First-principles data

Within DFT-r2SCAN, an In atom (bonded to 6 O; 3.92 Å from the defect) at an O vacancy (charge 0; the missing O was bonded to 2 Ga and 1 Zn; nearest metals Zn at 1.5 Å, Ga at 1.6 Å, Ga at 2.3 Å, Ga at 2.5 Å and Ga at 3.4 Å) in a-In–Ga–Zn–O with cation ratio In:Ga:Zn = 2:1:1 (remark: such values missed their lab check, which had only other elements; a learned potential made the glass) is found to have a ¹¹⁵In nuclear quadrupole coupling constant (C_Q) of -172 MHz and a quadrupolar asymmetry parameter η_Q of 0.48.
A Cl atom (no bond to the surface; accepting 4 H bonds from O) of reacted Si2Cl6 (split into Cl5Si2 (on O) and Cl (with no bond to the surface)) on amorphous HfO2 with 6.7 OH per nm² (coverage 0.84 per nm²) was studied in r2SCAN ΔSCF on r2SCAN+rVV10 geometries (remark: not checked against measurements; one small patch, and a learned potential made the glass; other products may be lower), where its Cl 2p3/2 binding energy shift relative to Cl bonded to Si in gas-phase Si2Cl6 equals -4.47 eV, its Cl 2p3/2 binding-energy shift excluding final-state relaxation, relative to Cl bound to Si in gaseous Si2Cl6 equals -3.32 eV and its final-state contribution to the Cl 2p3/2 core-level shift relative to Cl bonded to Si in gas-phase Si2Cl6 equals -1.15 eV.